Simulation summary

r2SCAN+rVV10 on rev-vdW-DF2 geometries predicts that an ordered monolayer of the sulfonic acid C6H6O3S (R-SO3H → RSO3* + ½ H2, R = phenyl) on clean Ni(111) (3.21 molecules per nm², 1 per cell) (remark: not checked against measurements) has a ΔE_rxn per molecule (vs uncoated surface + gas, negative if favourable) of -1.81 eV and a surface work function prior to functionalisation of 5.01 eV. PBEsol on HSE06 geometries gives the calcium–calcium complex (Ca_Al–Ca_Al) in AlN (aluminium nitride) (charge +1, spin 3/2, about C1 symmetry, nucleus: Al with 4 N at 1.86 to 1.89 Å, 1.86 Å from the atom with the most spin) (remark: the ground state is unsure) a ²⁷Al quadrupolar coupling constant of 3.41 MHz and a N↑ − N↓ in the atom's Voronoi cell of 0.000 electrons. harmonic transition-state theory on RPBE//rev-vdW-DF2 predicts that SiHBr* → SiBr* + H* on Si-terminated ZrSi2(021) (c < a < b) has a base-10 logarithm of the forward reaction rate constant in s⁻¹ at 200 °C of 10.5, a base-10 logarithm of the forward reaction rate constant in s⁻¹ at 300 °C of 10.9, a base-10 logarithm of the forward reaction rate constant in s⁻¹ at 400 °C of 11.2 and a log10 of the reverse reaction rate per site in s⁻¹ at unit coverages and 300 °C of 5.2. r2SCAN predicts that BP (F-43m) at 6.25% Ge occupancy of the P site (2.7×10²¹ Ge atoms per cm³) (periodic array of neutral dopants, at the undoped r2SCAN lattice, no spin-orbit coupling) (remark: not checked against measurements) has a free-hole-to-acceptor ratio p/NA of 1. r2SCAN gives CdTe (cadmium(II) telluride) [F-43m, no. 216] (in shear on (111) along [-1-12], other stresses relaxed) (remark: past the first instability in r2SCAN) a strain perpendicular to the slip plane at a shear strain of 28% of 1.7 %, a strain perpendicular to the slip plane at a shear strain of 31.5% of 2.2 %, a strain perpendicular to the slip plane at a shear strain of 35% of 2.8 %, a strain perpendicular to the slip plane at a shear strain of 38.5% of 3.4 %, a strain perpendicular to the slip plane at a shear strain of 40.2% of 3.8 % and a strain perpendicular to the slip plane at a shear strain of 42% of 4.3 %. rev-vdW-DF2 gives the band of the bend of CH bonded to two C and three W (mixed with the C-C stretch of CH bonded to two C and two W; bend of CH bonded to two C and W; the 2nd highest in wavenumber of 3 such; one mode per cell) at the reacting site after the step RuCp2 → Ru(C5H5)* + C5H5* on clean W(110) (1.1 nm² cell) (remark: not checked against measurements; the product may have lower forms) an out-of-plane IR intensity per cell of 0.0 km/mol. PBEsol on r2SCAN geometries gives Li at an W site in a-W2C (mean over sites) (remark: not checked against measurements; a learned potential made the glass) a substitution energy relative to bulk Li and bulk W of 0.02 eV. HISS predicts that a bismuth-on-titanium substitution (Bi_Ti) in anatase titanium(IV) oxide (net spin 1 μB at charge 0 and 0 μB at charge -1) (remark: one charge is never the lowest (negative U); this method missed its lab check) has an acceptor ionization energy (0/-1) of 2.91 eV and an Ec − ε(0/-1) of 1.55 eV. DD-PBE0 on HSE06 geometries predicts that the hafnium–yttrium complex (Hf_Al–Y_Al) in sapphire (aluminium oxide) (charge 0, spin 1/2, about C3 symmetry, nucleus: O with 3 Al at 1.81 to 1.96 Å and 1 Y at 2.09 Å, 4.05 Å from the atom with the most spin, mean of 3 alike) has a ¹⁷O isotropic hyperfine coupling constant of -1.59 MHz, a ¹⁷O anisotropic HFCC A_aniso (A∥ = A_iso + 2A_aniso) of -0.79 MHz, a ¹⁷O CQ of 3.33 MHz and a N↑ − N↓ in the atom's Voronoi cell of 0.006 electrons. r2SCAN gives I bound to a monovacancy in Pt (platinum) [Fm-3m, no. 225] (I next to 12 Pt) (remark: run without spin, though r2SCAN would give the crystal moments) a ħω_min of the three I normal modes (frozen host) of 8 meV, an energy quantum of the second-highest of the three localised iodine vibrations with the host held fixed of 8 meV and an energy of the highest of the three local vibrational modes of I in a frozen host lattice of 8 meV. r2SCAN+rVV10 gives ZrO2 (polar orthorhombic Pca2₁) doped with Tm on 6.25% of the cation sublattice and charge-balanced by vacancies on 1.56% of O sites (stress-free, one quasi-random Zr30Tm2O63 cell) a theoretical density of 6.195 g cm⁻³ and an effective polar phonon frequency of 299 cm-1. LAK on r2SCAN geometries gives an O atom (bonded to 3 In; 2.67 Å from the defect) at an O vacancy with one H 2.1 Å away (charge -1; as H on metal; the missing O was bonded to 3 In and 1 Zn; the metals nearest to the vacant site are In at 1.6 Å, In at 1.8 Å, Zn at 2.4 Å, In at 2.8 Å and In at 3.5 Å) in amorphous In-Ga-Zn-O (In:Ga:Zn = 10:1:1) (remark: such values missed their lab check; a learned potential made the glass; it may ionize in a larger cell; metals trap two of the electrons, and in HSE06 such forms are almost never as stable as charge +1) a ¹⁷O QCC (C_Q) of 4.43 MHz. RPBE//rev-vdW-DF2 predicts that Al(C2H5)3 adsorbed on Al-terminated RuAl(100) precovered with 1.9 chd per nm² (1.61 nm² cell, chd: 1,3-cyclohexadiene) (remark: the same calculation in rev-vdW-DF2 missed its lab check on clean surfaces) has an energy of adsorption (negative = exothermic) of 0.29 eV. r2SCAN gives N migration along the Σ5 (210)[001] symmetric tilt grain boundary in fcc Cu (remark: this method missed its lab check) an energy barrier for interstitial nitrogen migration parallel to [001] of 0.46 eV and an energy barrier for interstitial nitrogen migration parallel to [1-20] of 0.70 eV. rev-vdW-DF2 predicts that the reaction CH3CH(CH3)OH* → CH3C(CH3)OH* + H* on Ru(0001) precovered with 1.9 (Cp) per nm² (1.59 nm² cell) (remark: this method missed its lab check on clean surfaces' barriers) has an ETS − EIS, with the adsorbed reactant as initial state of 0.96 eV. HSE06 predicts that the zinc–vacancy complex (Zn_Ga–Vac_O) in InGaZnO4 (indium gallium zinc oxide) [P2/m, no. 10] (Ga and Zn ordered in rows, charge 0, spin 1/2, on the O site with 2 Ga and 2 Zn at a mean 1.99 Å, about Cs symmetry, nucleus: Zn with 4 O at 1.97 to 2.12 Å, part of the defect, 3.35 Å from the atom with the most spin) (remark: this charge is never the stable one; the isotropic part lacks core polarization) has a ⁶⁷Zn principal hyperfine coupling constant (smallest in magnitude) of 53.8 MHz, a zinc-67 hyperfine interaction along the principal axis of intermediate coupling strength of 56.0 MHz and a ⁶⁷Zn principal hyperfine coupling constant (largest in magnitude) of 66.0 MHz. transition-state theory on HSE06-D3(BJ)//r2SCAN+rVV10 with a ωB97M-V cluster correction gives the reaction N-H* + N-InMe2* → (N)2InMe* + CH4 (later ligand exchange; following N-H* + InMe3 → N-InMe2* + CH4; the grafted In is bonded to one N and two NH2 of the surface) on (0001) face of β-Si3N4 bearing 6.0 NH2 and 6.0 NH per 100 Å² (1.50 nm² cell) (remark: r2SCAN+rVV10 missed its lab check on barriers) a log₁₀[k(100 °C)/s⁻¹] for the barrier-crossing step of -6.1, a log₁₀[k(200 °C)/s⁻¹] for the barrier-crossing step of -2.1, a log₁₀[k(300 °C)/s⁻¹] for the barrier-crossing step of 0.5 and a log₁₀[k(400 °C)/s⁻¹] for the barrier-crossing step of 2.3. r2SCAN gives an O atom (bonded to 3 Ga; 3.14 Å from the defect) at an O vacancy (charge +2; the missing O was bonded to 3 Ga; nearest metals Ga at 2.2 Å, Ga at 2.6 Å, Ga at 2.6 Å, Ga at 3.1 Å and Ga at 3.2 Å) in indium gallium oxide (amorphous, 1 In per 2 Ga) (remark: not checked against measurements; a learned potential made the glass; includes a lasting rearrangement of the glass; without the cell's charged background, about 0.2 eV higher per unit of positive charge; with the core hole its sign may differ) an O 1s binding energy shift without final-state effects, relative to the O average in the defect-free film of 0.78 eV and an O 1s BE shift (initial state only, same atom, defective minus pristine) of 0.57 eV. collision-limit rate theory on PBE0-D3(BJ)//ωB97X-D3(BJ) gives the gas-phase protolysis CuI + (CH3)3CNH2 → Cu((CH3)3CNH) + HI (remark: the same calculation in ωB97M-V missed its lab check on rates; no saddle was found, and the real rate may be far lower; the pair may be trapped as a complex) an upper-bound log₁₀[k∞(100 °C)/(cm³ molec⁻¹ s⁻¹)] of -35.1, an upper-bound log₁₀[k∞(200 °C)/(cm³ molec⁻¹ s⁻¹)] of -29.7, an upper-bound log₁₀[k∞(300 °C)/(cm³ molec⁻¹ s⁻¹)] of -26.2 and an upper-bound log₁₀[k∞(400 °C)/(cm³ molec⁻¹ s⁻¹)] of -23.7. r2SCAN ΔSCF on r2SCAN+rVV10 geometries predicts that a surface In atom (bonded to 3 P, and to N of the adsorbate; 2.4 Å below the adsorbate-free surface's top heavy atom) beside reacted NF3 (split into N (on In and P), 2 × F (on P) and F (on In)) on bare InP(110) (coverage 0.68 per nm²) (remark: its lab check passed, but had no case like this; other products may be lower) has an indium 3d5/2 core-electron binding energy shift (ΔCEBE) from the same level in the substrate of 0.21 eV, an initial-state contribution to the substrate-referenced indium 3d5/2 binding-energy shift of 0.05 eV and a core-hole screening contribution to the In 3d5/2 BE shift relative to the substrate signal of 0.16 eV. HSE06-D3(BJ)//r2SCAN+rVV10 gives the ligand transfer F* + AlCl(CH3)2 → Cl* + AlF(CH3)2, which hands Cl to a top Sc atom (originally bonded to 5 F; already with 1 Cl in place of as many F) on ScF3(100), fivefold site (1.62 nm² cell) (remark: not checked against measurements; other bonds change too) a reaction energy from the separated reactants to the separated products of 0.15 eV, a reaction energy with products still adsorbed, relative to the separated reactants of -1.39 eV and a ΔE_des of the gaseous product of 1.54 eV. PBEsol predicts that the band of the symmetric Ir-C stretch of CH bonded to two C and Ir (mixed with the skeletal bend at CH bonded to two C and Ir; one mode per cell) at the reacting site after the step O-H* + Ir(EtCp)(cod) → O-Ir(cod)* + EtCpH (cod = 1,5-cyclooctadiene) on hydroxylated (101) face of α-cristobalite SiO2 with 4.9 OH nm⁻² present as single silanols (1.6 nm² cell) (remark: not checked against measurements; another conformer than in r2SCAN+rVV10; the product may have lower forms; rough, from few k-points) has an in-plane IR intensity per cell (x + y) of 9.4 km/mol. HSE06 predicts that Mg on Ge's site in α-quartz GeO2 [P3121] (charge +2, spin 2, about C1 symmetry, nucleus: O with 2 Ge at 1.72 to 1.75 Å, 4.94 Å from the atom with the most spin) (remark: a lower, rearranged state exists; the ground state is unsure) has a ¹⁷O isotropic hyperfine coupling constant of 0.58 MHz, a ¹⁷O anisotropic HFCC A_aniso (A∥ = A_iso + 2A_aniso) of -2.59 MHz, a ¹⁷O CQ of -8.05 MHz, a quadrupole asymmetry parameter of 0.58, a N↑ − N↓ in the atom's Voronoi cell of 0.053 electrons and a p-projected spin magnetization within the atom's PAW sphere of 0.050 electrons. RPBE//rev-vdW-DF2 gives the elementary step HfBr4(ads) + SiCl3(ads) → HfBr3(ads) + SiBrCl3(ads) on Si-terminated HfSi(210) (b < c < a axis setting) (remark: this method puts whole depositions too far uphill) an energy change of the surface reaction, each species adsorbed on its own of 1.68 eV.